Crystal	Space group	Case	Method	Remark	Result
gas-phase electron-impact loss of the acac ligand as a rearranged cation from Mg(OH)(acac), leaving neutral Mg(OH) with 2 e⁻ in the final state	-	acac: acetylacetonato	CCSD(T)//ωB97X-D3(BJ)	not checked against measurements	0 K thermochemical limit for the reaction 13.59 eV
amorphous In-Zn-O with In:Zn = 1:1	-	O atom (bonded to 2 In and 2 Zn; 3.17 Å from the defect) at interstitial H (charge -1; as H on metal; nearest metals Zn at 1.6 Å, In at 2.0 Å, In at 2.7 Å, Zn at 2.7 Å and Zn at 2.8 Å)	r2SCAN	such values missed their lab check; a learned potential made the glass; usually not the lowest form at this charge; includes a lasting rearrangement of the glass	¹⁷O quadrupolar coupling constant C_Q -2.28 MHz; quadrupolar asymmetry parameter η_Q 0.78
4H-SiC	-	vacancy-hydrogen pair (V_{C}–Hᵢ), C_k site, net magnetic moment 0 μB when the charge is +1 and 1 μB when it is 0	HSE06	-	(+1/0) charge transition level above the VBM 1.97 eV; (+1/0) charge transition level below the CBM 1.18 eV
Si(100)-(2×1):H with one H per dimer atom	-	etch step (*Si)2(*SiH)SiBr + Br2(g) → (*Si)2SiBr2 + *SiHBr (Br2 breaking the Si-Si dimer bond), 1.18 nm² slab model	HSE06-D3(BJ)//r2SCAN+rVV10	its k-points omit Γ, so the gap may be too wide; the molecule's second half may instead land elsewhere or escape	theoretical thin-slab band gap including surface states with the products adsorbed 2.15 eV
isolated Y atom dissolved in sp²-bonded a-BN	-	q = +1, mean over supercells	r2SCAN+rVV10 on r2SCAN geometries	not checked against measurements; the glass is a bond-switching model; may be too low, as a lower state was found; a lower path may be missing; the glass settles at the lowest site, which raises the barrier	migration energy barrier to a distance of 10 Å, referenced to the lowest site 3.76 eV
BH₃* on Ru(101̄5) bearing 2.4 pre-adsorbed N,N′-dimethylacetamidinate (Me-amd) ligands per nm²	-	1.69 nm² cell, Me-amd: N,N'-dimethylacetamidinate	optB88-vdW//rev-vdW-DF2	the same calculation in rev-vdW-DF2 missed its lab check on clean surfaces	E_ads (negative if bound) -2.46 eV
α-Al₂O₃	-	zinc-zinc pair (ZnAl–ZnAl), charge -1, spin 1/2, about C1 symmetry, nucleus: O with 2 Al at 1.86 to 1.96 Å and 2 Zn at 1.96 to 2.08 Å, with the most spin	HSE06	HSE06, which gave the structure, may spread the hole too far	smallest-magnitude principal value of the ¹⁷O hyperfine tensor 45.8 MHz; principal component of A(¹⁷O) with the second-largest magnitude 46.4 MHz; principal component of A(¹⁷O) with the largest absolute value -191 MHz; core spin-polarisation contribution to A_iso(¹⁷O) 66.9 MHz
zinc-blende Si₀.₅Ge₀.₅	F4̄3m, No. 216	boron-oxygen pair (B_{Si}–Oᵢ), an ordered alloy, charge -1, C1 but nearly Cs symmetry, local vibrational mode: the 3rd highest of 6, mainly a stretch of Ge-B	r2SCAN	the structure may be metastable in r2SCAN; less sure, as it changed much with one k-point	vibrational frequency in the harmonic approximation 542 cm-1; harmonic local-mode frequency with boron-10 substituted for the defect's boron-11 atom 567 cm-1
SiGe:Se (F-43m, [Se] = 1.5×10²¹ cm⁻³, 6.25% of the Si sublattice)	-	ordered alloy, periodic neutral dopants on -43m-symmetry sites, pristine r2SCAN cell, no SOC	LAK on r2SCAN geometries	not checked against measurements; its carriers are neither clearly free nor bound	theoretical ⟨E⟩ − E_v of the impurity band in the bandgap 1.06 eV; theoretical lowest energy of the dopant-induced band in the gap, referenced to the top of the valence band 0.56 eV; theoretical E_max(in-gap impurity band) − E_v 1.25 eV; in-gap impurity band filling 99 %; Se-projected weight of the in-gap impurity band 13 %; weight on the first coordination shell of Se of the impurity band (IB) within the bandgap 45 %
ZrCl₄ adsorbed on fluorinated hexagonal La₂O₃(0001) with 15.0 F per nm²	-	0.83 intact molecules per nm²	r2SCAN+rVV10	one of several forms of this termination; the surface is metastable, as it has a lower form; a bond of the surface opens	total Bader charge summed over the adsorbate atoms, net of nuclear charge -0.03 e; ΔE_vac on adsorption 0.74 eV
bare GaAs(110)	-	Cl atom (in Cl3Si; bonded to Si; one of 6 alike) of the adsorbed product of the step Si2Cl6 → SiCl3* + SiCl3* (SiCl3 = trichlorosilyl), coverage 0.74 per nm²	PBEsol ΔSCF on r2SCAN+rVV10 geometries	not checked against measurements; the product may have lower forms	Cl 2p3/2 binding energy shift relative to Cl bonded to Si in gas-phase Si₂Cl₆ -2.17 eV
an extra Rh atom in amorphous Ta2O5	-	charge 0, mean over cells' lowest sites	r2SCAN	this method missed its lab check; a learned potential made the glass	nearest-neighbor distance of Rh 2.11 Å
substitutional fluorine impurity (F_O) in an amorphous oxide of Ga and Zn in the atomic ratio 1:1	-	O site originally coordinated by three Ga atoms at 1.88, 1.88 and 1.97 Å	HISS	a learned potential made the glass; not checked against measurements; one site in one model	Fermi level, counted upwards from the conduction band minimum, at which the ion takes two electrons and parts into a neutral O vacancy and a distant ion (charge +1) -0.29 eV
clean a-InGaZnO₄ slab	-	reaction ZrCl4 → ZrCl3* + Cl* (dissociative adsorption), lateral cell size 1.16 nm²	transition-state theory on rev-vdW-DF2//r2SCAN+rVV10	r2SCAN+rVV10 missed its lab check on barriers; one patch of a glass that a learned potential made	lg(k/s⁻¹) for passage over the barrier from the adsorbed state at 100 °C 6.5; lg(k/s⁻¹) for passage over the barrier from the adsorbed state at 200 °C 7.7; lg(k/s⁻¹) for passage over the barrier from the adsorbed state at 300 °C 8.5; lg(k/s⁻¹) for passage over the barrier from the adsorbed state at 400 °C 9.0
interstitial H near the interfaces of the HfO₂/SiO₂ stack on Si(110)	-	1.2 Å into the Si from interface 1, the upper (110) face of Si against SiO2, bonded to 1 O at charge +1, bonded to 1 Si at charge -1	HSE06	one site in one model	net magnetic moment (spin only) in charge state 0 1 Bohr magnetons; shortest bond distance from the H atom, to a neighbouring Si, charge state 0 1.528 Å; IAO partial charge on H (charge state 0) -0.12 e; highest Hirshfeld atomic spin density, on Si, q = 0 0.40 Bohr magnetons
In-Ga-Zn oxide (amorphous, 3:1:1 metal atomic ratio)	-	In atom (with a share of the trapped electrons; neighbours O at 2.23, 2.25, 2.28, 2.28 and 2.39 Å; nearest metal Ga at 2.65 Å; 2.62 Å from the defect) at interstitial H (charge -1; as a hydroxyl; nearest metals Ga at 2.4 Å, In at 2.5 Å, In at 2.6 Å, Ga at 2.9 Å and In at 3.1 Å)	r2SCAN	not checked against measurements; a learned potential made the glass; it may ionize in a larger cell; metals trap two of the electrons, and in HSE06 such forms are almost never as stable as charge +1; includes a lasting rearrangement of the glass; without the cell's charged background, about 0.2 eV higher per unit of positive charge; with the core hole its sign may differ	In 1s binding energy shift in the initial-state approximation, relative to the In mean in the pristine film 0.13 eV; initial-state ΔBE(In 1s) vs. the same atom without the defect 0.33 eV
In-Ga-Zn oxide (amorphous, 2:1:2 metal atomic ratio)	-	Zn atom (bonded to 4 O; 2.69 Å from the defect) at an O vacancy holding one H (charge +1; as H on metal; the missing O was bonded to 1 Ga and 3 Zn; nearest metals Zn at 2.0 Å, Zn at 2.2 Å, Ga at 2.3 Å, Zn at 2.7 Å and Zn at 3.3 Å)	r2SCAN	such values missed their lab check; a learned potential made the glass	⁶⁷Zn NQCC (C_Q) -29.3 MHz; quadrupolar asymmetry parameter η_Q 0.69
fluorinated bixbyite In2O3(111), with 10.1 F per nm²	-	recoil ejection of InF from the surface, InF (bridging ligands included) given a 11.77 eV kick normal to and out of the surface, 2 In-O, 3 In-F and 1 F-In bonds to the surface, In lying 1.32 Å below the top atom, 1.78 nm² lateral cell, 0 K, one MD run, desorbing fragment = kicked atoms with retained ligands, minus any that broke loose	r2SCAN molecular dynamics	-	departing fragment's kinetic energy normal to the surface at 14.14 fs 10.39 eV; departing fragment's kinetic energy normal to the surface at 26.03 fs 8.85 eV; departing fragment's kinetic energy normal to the surface at 41.62 fs 7.21 eV; departing fragment's kinetic energy normal to the surface at 57.14 fs 5.78 eV; departing fragment's kinetic energy normal to the surface at 75.17 fs 4.58 eV; departing fragment's kinetic energy normal to the surface at 95.58 fs 3.59 eV
the gas-phase dissociation PtMe2(PMe3)⁺ → PtMe2 + PMe3⁺	-	-	ωB97M-V//ωB97X-D3(BJ)	not checked against measurements	reaction energy for dissociation at 0 K 2.42 eV
clean (101̄0) surface of GaN	-	O atom (in C6O5W; bonded to C; 5.1 Å above the adsorbate-free surface's top heavy atom; one of 2 alike) of reacted W(CO)6 (split into C6O5W (on Ga and N) and O (on Ga)), adsorbate coverage of 1.01 per nm²	PBEsol ΔSCF on r2SCAN+rVV10 geometries	its lab check passed, but had no case like this; other products may be lower	O 1s binding energy (referenced to the vacuum level of the adsorbate-free surface, calibrated to one measured line) 537.96 eV
the aqueous cleavage of the Si-N bond of Si(SiH3)3-NHSiH3 (a cluster model of silicon-rich nitride) by acid hydrolysis with H3O⁺	-	3 further explicit waters, etchant at 1 mol/L, associative path	ωB97M-V/SMD//B3LYP-D4	this method missed its lab check; no saddle was found, so a constrained structure stands in for it	ΔE_elec of TS1 (Si-O formation) vs. separated reactants -20.4 kJ mol⁻¹
oxidation of Si(SiH₃)F₂-H at its Si-H bond by H₂O₂ with added HCl in aqueous solution (cluster model of Si)	-	stepwise oxidation mechanism, with 3 additional explicit waters, etchant as a preformed complex at 1 M	PBE0-D3(BJ)/SMD//B3LYP-D4	this method missed its lab check	free energy of the pre-reaction complex with respect to the isolated reactants at 25 °C 22.8 kJ mol⁻¹; free energy of the adduct intermediate relative to the isolated reactants at 25 °C 54.4 kJ mol⁻¹; Gibbs energy of the second transition state relative to the separated reactants (Si-O forms, H-O forms, Si-H breaks, O-O breaks and H transfer, 25 °C) 89.1 kJ/mol; Gibbs free energy of the product complex relative to the separated reactants at 25 °C -447.8 kJ mol⁻¹
2H-WSe2	P63/mmc	Mo on W's site next to interstitial H, 2H polytype, at the measured lattice, charge +1, atom: W with 1 H at 1.91 Å and 6 Se at 2.52 to 2.55 Å, 1.9 Å from the defect	r2SCAN	-	QTAIM atomic charge of W in the ground state 1.17 e; shift in the QTAIM atomic charge of W from its value in the defect-free crystal 0.09 e
amorphous In-Zn-O with In:Zn = 1:3	-	Zn atom (bonded to 4 O at 1.87 to 2.07 Å), defect-free, melt-quenched sample 7	HSE06 on r2SCAN geometries	such values missed their lab check; a learned potential made the glass	⁶⁷Zn NQCC (C_Q) -23.0 MHz
reaction Al(N(CH₃)₂)2* + CuI* → Al(N(CH₃)₂)2I* + Cu* on Al/Cu-terminated θ-CuAl₂(101)	-	-	rev-vdW-DF2	the surface itself rearranges	d_TS(Cu-I), breaking bond 2.75 Å; length of the forming Al-I bond in the transition state 3.20 Å; magnitude of the imaginary vibrational wavenumber at the saddle point, slab kept rigid 28 cm-1; net Bader charge of the adsorbate at the transition state -1.11 e; zero-point energy contribution to the forward activation barrier 0.00 eV
In-Ga-Zn oxide (amorphous, 10:1:1 metal atomic ratio)	-	In atom (bonded to 5 O; 3.85 Å from the defect) at an O vacancy holding one H (charge -1; as H on metal; the missing O was bonded to 4 In; nearest metals In at 2.0 Å, In at 2.5 Å, In at 2.5 Å, Ga at 2.7 Å and In at 3.2 Å)	r2SCAN	such values missed their lab check, which had only other elements; a learned potential made the glass; it may ionize in a larger cell; metals trap two of the electrons, and in HSE06 such forms are almost never as stable as charge +1; includes a lasting rearrangement of the glass	¹¹⁵In nuclear quadrupole coupling constant (C_Q) 120 MHz; quadrupolar asymmetry parameter η_Q 0.75
an extra Ag atom in hydrogenated amorphous silicon carbide (SiC:H) with 42% H	-	charge +1, Fermi level at mid-gap, mean over cells' lowest sites	r2SCAN	not checked against measurements; the glass is a bond-switching model	solution energy referenced to bulk Ag 2.50 eV; solution energy relative to an isolated Ag atom -0.37 eV
diamond(111), with one H on each top C atom	-	ordered monolayer of the alkene C14H28 (C-H* + R-CH=CH2 → C-CH2CH2R*, R = dodecyl), 5.21 molecules per nm², 2 per cell	BEEF-vdW on rev-vdW-DF2 geometries	this kind of calculation missed its lab check; such changes were mostly too negative	change in work function after coating, taken as the vacuum-level step with band bending neglected -0.43 eV
the reaction Ni(CO)4* → Ni(CO)3* + CO* on Ni/Si-terminated NiSi(111) precovered with 2.6 N(CH3)2 per nm²	-	1.16 nm² cell	harmonic transition-state theory on r2SCAN+rVV10//rev-vdW-DF2	the same calculation in rev-vdW-DF2 missed its lab check on clean surfaces' barriers; the layer rearranges into a higher form than its reference, and a lower one may exist; any barrier to entering the layer is left out; may be too fast, as any rise to the separated fragments isn't counted	log₁₀ of the reaction probability per gas-surface collision at 300 °C, without blocking by the layer -3.9
amorphous Ga-Zn-O with Ga:Zn = 5:1	-	Ga atom (bonded to 6 O; 2.61 Å from the defect) at interstitial H (charge -1; as H on metal; nearest metals Ga at 1.6 Å, Ga at 2.3 Å, Ga at 2.6 Å, Ga at 3.0 Å and Ga at 3.2 Å)	HSE06 on r2SCAN geometries	such values missed their lab check; a learned potential made the glass; usually not the lowest form at this charge	⁷¹Ga C_Q 16.6 MHz
NbN	P6̄m2, No. 187	Be impurity, chemical-potential range limited by precipitation of the pure elements or by vacancies forming spontaneously, without other compounds as competing phases	PBEsol on r2SCAN geometries	the same calculation in r2SCAN missed its lab check	Nb-rich equilibrium activation enthalpy of diffusion via V_Nb, with its most stable site as the zero of energy 6.52 eV; equilibrium E_a for N-vacancy-assisted diffusion from the ground-state site, Nb-rich 5.71 eV; equilibrium E_a for Nb-vacancy-assisted diffusion from the ground-state site, N-rich 2.59 eV; N-rich equilibrium activation enthalpy of diffusion via V_N, with its most stable site as the zero of energy 12.42 eV
rhombohedral Bi₂Te₃	R3̄m, No. 166	antimony on the tellurium site (SbTe), 6c site, 3 Bi and 2 Te neighbors at an average distance of 3.36 Å	HSE06	a charge may not be stable; this method missed its lab check	q_max (stable charge states) 1 e; q_min (lowest stable charge state) -1 e